{"formula": "HfPdCuSn", "sg": "F4̄3m, No. 216", "xc": "r2SCAN+SOC", "cell volume per atom [Å³ per atom]": 17}